Crystal & Space group & System & Method & Remark & Result \\
\hline
zinc oxide (ZnO) & - & complex formed by a vacancy on the Zn sublattice and a N-on-O substitution, charge 0, spin 1/2, about C1 symmetry, nucleus: Zn with 3 O at 1.96 to 1.99 Å and 1 N at 1.99 Å, 1.99 Å from the atom with the most spin & DD-PBE0 on HSE06 geometries & this charge is never the stable one; the sign means little, as η is near 1 & ⁶⁷Zn electric quadrupole coupling e²qQ/h 17.3 MHz \\
InGaZnO4 & P2/m & Si on Ga's site next to Zn on Ga's site, Ga and Zn ordered in rows, charge +1, spin 1/2, about C1 symmetry, nucleus: Zn with 4 O at 1.94 to 1.99 Å, 2.5 Å from the atom with the most spin & PBEsol on HSE06 geometries & - & ⁶⁷Zn electric quadrupole coupling e²qQ/h -7.21 MHz; Voronoi spin population of the atom 0.035 electrons \\